DFT results

gaseous Mg(OAc), name: (acetato)magnesium | r2SCAN-D4//ωB97X-D3(BJ) (remark: not checked against measurements) | vertical ionization energy 6.94 eV | adiabatic ionization energy 6.79 eV | vertical electron affinity 0.66 eV | adiabatic electron affinity 0.78 eV | anion vertical detachment energy 0.96 eV
first transition state in the aqueous cleavage of the Si-F bond of Si(OH)3-F by water (helped by H3PO4), 3 further explicit waters, etchant at 1 mol/L, associative path; at this point: Si-O forms | B3LYP-D4/C-PCM | Si-F distance (bond to the leaving group) 1.642 Å | magnitude of the imaginary frequency 140 cm-1 | Si-O distance (forming bond) 2.292 Å | angle between the forming bond and the bond to the leaving group 177 degrees
clean (110) surface of tungsten, reaction [C5H7O2]* + Ru(tmm)(CO)3 → [C5H7O2]Ru(tmm)(CO)2* + CO (Ru(tmm)(CO)3 = tricarbonyl(trimethylenemethane)ruthenium) at a full inhibitor layer of acetylacetone (enol) (bound by Hacac → C5H7O2* + ½ H2; 2.7 per nm²), 1.48 nm² supercell | rev-vdW-DF2//r2SCAN+rVV10 (remark: not checked against measurements; a higher saddle may lie on the way; the top may be a constrained point on the way into the layer) | transition-state energy (relative to the separated reactants) 2.43 eV
the gas-phase ion-pair formation e⁻ + AsFBr → AsF⁺ + Br⁻ + e⁻ | B2GP-PLYP-D3(BJ)//ωB97X-D3(BJ) (remark: not checked against measurements) | thermochemical threshold energy at 0 K 8.75 eV